DFT results

formula & system & theory & remark & result \\
\hline
OH-terminated amorphous SiO$_2$ (4.1 OH nm⁻²) & C atom (in a molecule with no bond to the surface; bonded to 3 H and O; one of 3 alike) of intact adsorbed SiPh(OMe)3, adsorbed at an areal density of 0.69/nm² & r2SCAN on r2SCAN+rVV10 geometries & one small patch, and a learned potential made the glass; the surface is metastable, as it has a lower form & Bader effective charge of carbon in the ground state 0.43 e; atoms-in-molecules (AIM) charge on C with the core vacancy present and its charge counted -0.59 e; gain in QTAIM electron population of the adsorbate due to the core hole (exaggerates the charge transfer) 0.05; highest minus lowest initial-state C 1s core-level shift (CLS) among like atoms 0.14 eV \\
dimerized Si(100) (2×1) with a monolayer of H, one on each dimer atom & C atom (in C10H10Ni; bonded to H and 2 C, and to Si of the surface; one of 2 alike) of reacted NiCp2 (inserted into a surface Si-Si bond), adsorbed at an areal density of 0.85/nm² & r2SCAN on r2SCAN+rVV10 geometries & other products may be lower & Bader effective charge of carbon in the ground state -0.63 e; atoms-in-molecules (AIM) charge on C with the core vacancy present and its charge counted -1.30 e; gain in QTAIM electron population of the adsorbate due to the core hole (exaggerates the charge transfer) 0.34 \\
OH-terminated amorphous HfO$_2$ (6.7 OH nm⁻²) & C atom (bonded to 2 C and S) of intact adsorbed PhSH, adsorbed at an areal density of 0.84/nm² & r2SCAN on r2SCAN+rVV10 geometries & one small patch, and a learned potential made the glass & Bader effective charge of carbon in the ground state -0.28 e; atoms-in-molecules (AIM) charge on C with the core vacancy present and its charge counted -1.25 e; gain in QTAIM electron population of the adsorbate due to the core hole (exaggerates the charge transfer) 0.14 \\
Mo(110) surface with a 1/2 ML (2×1) oxygen overlayer in threefold sites & C atom (in CO; bonded to O, and to 2 Mo of the surface) of reacted tricarbonyl(1,3-cyclohexadiene)ruthenium (split into C8H8O2Ru (on Mo and O) and CO (on Mo)), adsorbed at an areal density of 0.89/nm² & r2SCAN on r2SCAN+rVV10 geometries & other products may be lower & Bader effective charge of carbon in the ground state 0.64 e; atoms-in-molecules (AIM) charge on C with the core vacancy present and its charge counted -0.03 e; gain in QTAIM electron population of the adsorbate due to the core hole (exaggerates the charge transfer) 1.10 \\
bare RuAl(110) & C atom (bonded to H and 2 C; one of 2 alike) of intact adsorbed NiCp2, coverage 1.00 per nm² & r2SCAN on r2SCAN+rVV10 geometries & partly dissociated, with a bond stretched by over 18% & Bader effective charge of carbon in the ground state -0.19 e; atoms-in-molecules (AIM) charge on C with the core vacancy present and its charge counted -1.29 e; gain in QTAIM electron population of the adsorbate due to the core hole (exaggerates the charge transfer) 0.78 \\
Ir(111) with one fcc-bound O atom per four top-layer Ir atoms (2×2 periodicity) & C atom (bonded to 3 H and C; one of 2 alike) of intact adsorbed iPrOH, adsorbed at an areal density of 0.98/nm² & r2SCAN on r2SCAN+rVV10 geometries & the hole is probably overscreened in this small cell & atoms-in-molecules (AIM) charge on C with the core vacancy present and its charge counted -1.10 e; gain in QTAIM electron population of the adsorbate due to the core hole (exaggerates the charge transfer) 0.23 \\
hydroxylated α-Al$_2$O$_3$(0001) surface with 15.3 bridging OH groups per nm² & C atom (in C2H5S; bonded to 3 H and C) of the adsorbed product of the step OH* + EtSH → SEt* + H2O, adsorbed at an areal density of 0.73/nm² & r2SCAN on r2SCAN+rVV10 geometries & the product may have lower forms & Bader effective charge of carbon in the ground state 0.05 e; atoms-in-molecules (AIM) charge on C with the core vacancy present and its charge counted -1.08 e; gain in QTAIM electron population of the adsorbate due to the core hole (exaggerates the charge transfer) 0.11 \\
4H-silicon carbide & boron-phosphorus pair ($\mathrm{B_{Si}}$–$\mathrm{P_{Si}}$), 4H polytype, charge 0, on the Si site with 4 C at 1.89 to 1.90 Å and the Si site with 4 C at 1.88 to 1.89 Å, atom: C with 1 P at 1.82 Å, 1 B at 1.84 Å and 2 Si at 1.91 Å, 1.8 Å from the defect & DFT (r2SCAN) & - & ground-state partial charge on carbon from Bader analysis -2.28 e; shift in the QTAIM atomic charge of C from its value in the defect-free crystal 0.45 e \\
bare amorphous InGaZnO4 & C atom (bonded to H, N and C; one of 2 alike) of intact adsorbed pyridine, coverage 0.86 per nm² & r2SCAN on r2SCAN+rVV10 geometries & one small patch, and a learned potential made the glass & Bader effective charge of carbon in the ground state 0.42 e; atoms-in-molecules (AIM) charge on C with the core vacancy present and its charge counted -0.73 e; gain in QTAIM electron population of the adsorbate due to the core hole (exaggerates the charge transfer) 0.15; highest minus lowest initial-state C 1s core-level shift (CLS) among like atoms 0.13 eV \\
bare Ge(100) p(2×2) surface with tilted dimers & C atom (bonded to 2 O and C) of intact adsorbed acetic acid, adsorbed at an areal density of 0.78/nm² & r2SCAN on r2SCAN+rVV10 geometries & - & Bader effective charge of carbon in the ground state 1.58 e \\
Ru(0001), with a quarter layer of O in hcp hollows (2×2) & C atom (in C2H6ClSi; bonded to 3 H and Si; one of 2 alike) of reacted SiMe2Cl2 (split into C2H6ClSi (on O and Ru) and Cl (on Ru)), coverage 0.99 per nm² & r2SCAN on r2SCAN+rVV10 geometries & other products may be lower; the hole is probably overscreened in this small cell & atoms-in-molecules (AIM) charge on C with the core vacancy present and its charge counted -1.41 e; gain in QTAIM electron population of the adsorbate due to the core hole (exaggerates the charge transfer) 0.39 \\
pristine (010) facet of Pnma NiSi (smallest lattice constant b) & C atom (bonded to H and 2 C, and to Ni of the surface) of intact adsorbed thiophene, adsorbed at an areal density of 0.89/nm² & r2SCAN on r2SCAN+rVV10 geometries & the thin slab distorts; the surface is metastable, as it has a lower form & Bader effective charge of carbon in the ground state -0.12 e; atoms-in-molecules (AIM) charge on C with the core vacancy present and its charge counted -1.19 e; gain in QTAIM electron population of the adsorbate due to the core hole (exaggerates the charge transfer) 0.83 \\
pristine (001) facet of C54-type TiSi$_2$ & C atom (bonded to 2 H, C and Ga, and to Ti of the surface) of intact adsorbed GaEt3, adsorbed at an areal density of 0.64/nm² & r2SCAN on r2SCAN+rVV10 geometries & the thin slab distorts; the surface is metastable, as it has a lower form; at best metastable, as a reacted form is lower & Bader effective charge of carbon in the ground state -0.45 e; atoms-in-molecules (AIM) charge on C with the core vacancy present and its charge counted -1.19 e; gain in QTAIM electron population of the adsorbate due to the core hole (exaggerates the charge transfer) 0.54 \\
bare CoSi2(111), ending in a Si-Co-Si trilayer & C atom (bonded to 3 H and C; one of 2 alike) of intact adsorbed iPrOH, coverage 0.91 per nm² & r2SCAN on r2SCAN+rVV10 geometries & - & Bader effective charge of carbon in the ground state 0.00 e; highest minus lowest initial-state C 1s core-level shift (CLS) among like atoms 0.17 eV \\
amorphous Si$_3$N$_4$ (NH$_2$: 4.3 nm⁻², NH: 4.3 nm⁻²) & C atom (in C2F3O2; bonded to 3 F and C) of reacted CF3COOH (split into C2F3O2 (on Si) and H (on N)), adsorbed at an areal density of 0.86/nm² & r2SCAN on r2SCAN+rVV10 geometries & one small patch, and a learned potential made the glass; the surface is metastable, as it has a lower form; other products may be lower; less sure, as electrons probably drifted into a level that the hole pulls down & atoms-in-molecules (AIM) charge on C with the core vacancy present and its charge counted 0.94 e; gain in QTAIM electron population of the adsorbate due to the core hole (exaggerates the charge transfer) 0.11 \\
gaseous acetonitrile (MeCN) & C atom (bonded to 3 H and C), free gas-phase molecule & r2SCAN on r2SCAN+rVV10 geometries & - & Bader effective charge of carbon in the ground state 0.10 e; atoms-in-molecules (AIM) charge on C with the core vacancy present and its charge counted -1.09 e \\
hydroxylated anatase TiO$_2$(001) surface (4.7 terminal OH/nm²) & C atom (in C9H21O3Ti; bonded to H, O and 2 C; one of 3 alike) of the adsorbed product of the step O-H* + Ti(OiPr)4 → O-Ti(OiPr)3* + iPrOH, adsorbed at an areal density of 0.78/nm² & r2SCAN on r2SCAN+rVV10 geometries & the real surface's full reconstruction is left out; the product may have lower forms & Bader effective charge of carbon in the ground state 0.49 e; atoms-in-molecules (AIM) charge on C with the core vacancy present and its charge counted -0.56 e; gain in QTAIM electron population of the adsorbate due to the core hole (exaggerates the charge transfer) 0.12; highest minus lowest initial-state C 1s core-level shift (CLS) among like atoms 0.23 eV \\